When TiI4 adsorbed on Si(100)-2×1:H, with a single H on every dimer atom (1.18 nm² cell) is calculated with r2SCAN+rVV10, the d_min(Ti_molecule–H_surface) is 3.22 Å.